Simulation summary

CCSD(T)//ωB97X-D3(BJ) run on gas-phase dissociative electron attachment e⁻ + ZnMe(SH) → ZnMe + SH⁻ (remark: not checked against measurements) finished: thermodynamic threshold energy at 0 K = 1.53 eV
PBE0-D3(BJ)//ωB97X-D3(BJ) run on cleavage of the GaH2(C2H4)–H bond in gas-phase GaH3(C2H4) (remark: not checked against measurements) finished: bond dissociation energy at 0 K = 2.74 eV
ωB97M-V/C-PCM//B3LYP-D4 run on Si(OSiH3)3-OH + 2 HF reaction (aqueous, Si-O cleavage, SiO2 cluster model), 3 more waters included explicitly, 1 mol dm⁻³ etchant with its components already associated, proceeds associatively (remark: this method missed its lab check) finished: ΔG of the product complex vs. separated reactants (25 °C) = 16.0 kJ mol⁻¹
HSE06 ΔSCF on r2SCAN+rVV10 geometries run on hydroxylated monoclinic HfO2(-111), with 2.3 terminal OH and 2.3 bridging OH per nm², surface O atom (bonded to 2 Hf, and to Hf of the adsorbate; 0.6 Å below the adsorbate-free surface's top heavy atom; one of 2 alike) beside the adsorbed product of the step O-H* + (O)2Hf(C5H5)(NMe2)* → (O)3Hf(C5H5)* + HNMe2 (earlier: HfCp(NMe2)3 binds at O-H and loses NMe2 as HNMe2, then the grafted group loses NMe2 as HNMe2 to another O-H), coverage 0.76 per nm² (remark: its lab check passed, but had no case like this; the product may have lower forms) finished: O 1s binding energy (referenced to the vacuum level of the adsorbate-free surface, calibrated to one measured line) = 535.66 eV, O 1s chemical shift referenced to the substrate's own O 1s line = 0.46 eV
r2SCAN+rVV10 run on Si32C16O48H32 model of organosilicate glass (SiCOH) in which one bridge in four is CH2, one H2O molecule, bottleneck of one cell, ring = 7 Si + 7 O, d(bottleneck center–nearest atom) = 2.32 Å in the unperturbed host, guest–host d_min = 1.78 Å for H···O (remark: the glass is a bond-switching model) finished: hop distance over the barrier = 5.0 Å, maximum net host-atom displacement Δr_max for the jump = 0.1 Å, Em of that single hop from its higher-energy site (coarser settings) = 0.23 eV, activation energy for that single hop out of the deeper well (coarser computational settings) = 0.44 eV
ωB97M-V//r2SCAN+rVV10 run on otherwise H-covered Si(001) with a (2×1) reconstruction, reaction C2H5* → H* + C2H4(g) (β-hydride elimination; the group's β H atom goes to the Si atom that bore the alkyl) at the two atoms of one dimer (Si-C2H5 and Si-H), 2.36 nm² supercell (remark: not checked against measurements) finished: Ea = 3.78 eV, Ea,rev (from adsorbed products) = 2.32 eV
transition-state theory on HSE06-D3(BJ)//r2SCAN+rVV10 run on β-Si3N4(0001) with a NH2 coverage of 6.0 nm⁻² and a NH coverage of 6.0 nm⁻², etch step (*N)2(*NH)Si(NH2) + HBr(g) → (*N)2(*NH)SiBr + NH3(g) (HBr replacing NH2), 1.50 nm² supercell (remark: r2SCAN+rVV10 missed its lab check on barriers; a higher saddle may lie on the way; the saddle covers only a later part of the step) finished: log10 of the reaction rate per free site (s⁻¹) from the gas at 1 Torr and 25 °C = -12.6, log10 of the reaction rate per free site (s⁻¹) from the gas at 1 Torr and 250 °C = -6.1, log10 of the reaction rate per free site (s⁻¹) from the gas at 1 Torr and 600 °C = -2.5, log₁₀ k at 25 °C (k in s⁻¹, from the initial state) = -20.9, log₁₀ k at 250 °C (k in s⁻¹, from the initial state) = -6.3, log₁₀ k at 600 °C (k in s⁻¹, from the initial state) = 1.6
LAK run on interstitial O in a stack of monoclinic HfO2(010) between W(110) electrodes, 2.5 Å inside the electrode from interface 1, 9.4×10¹³ per cm² (remark: one site in one model) finished: Q_Bader(O) = -1.35 e
r2SCAN+rVV10 run on clean a-InGaZnO4 slab, Ta atom (in C10H30N5Ta; bonded to 5 N, and to O of the surface) of reacted Ta(NMe2)5 (split into C8H24N4Ta (on Ga and O) and C2H6N (on Ga)), surface coverage 0.86 nm⁻² (remark: one small patch, and a learned potential made the glass; other products may be lower) finished: smallest bond length d(Ta–N) = 1.99 Å, longest Ta–N bond length = 2.58 Å, distance from adsorbate Ta to the bonded surface O atom = 1.89 Å, z − z(top heavy atom of the adsorbate-free surface) = 1.4 Å
HSE06 run on P42/nmc tetragonal Hf0.5Zr0.5O2 containing 3.12% carbon on the metal sites, fully relaxed, single Zr16Hf15CO64 SQS (remark: the same calculation in r2SCAN+rVV10 missed its lab check; the tetragonal cell is distorted, and is tetragonal only on average) finished: ⟨ε^S⟩, static relative permittivity = 31.1, smallest eigenvalue of the static εr tensor at zero strain change = 19.7, middle eigenvalue of the static dielectric tensor at fixed strain = 33.8, largest eigenvalue of the static dielectric tensor at fixed strain = 39.7
HSE06-D3(BJ)//r2SCAN+rVV10 run on clean Si(001)-(2×1) apart from the reaction site, reaction H* + Br* → HBr(g) (recombinative desorption) at neighbouring atoms of two dimers in one row (Si-H and Ge-Br), 2.36 nm² supercell (remark: not checked against measurements; a state with two lone dangling bonds may have a lower, spin-polarized form) finished: reaction energy ΔEr to the isolated products = 2.28 eV
PBEsol run on Ru in P63/mmc, solute Si on the (0001) surface, unreconstructed, with the B step (close-packed, with a triangular microfacet), on the vicinal (01-19) surface with terraces 10.5 Å wide on average, between A and B steps in turn, one Si per 8.1 Å of step, with Si in place of a top-layer Ru atom at the step's foot (remark: converged only to about 0.04 eV) finished: work function minus that of the bare surface = -0.01 eV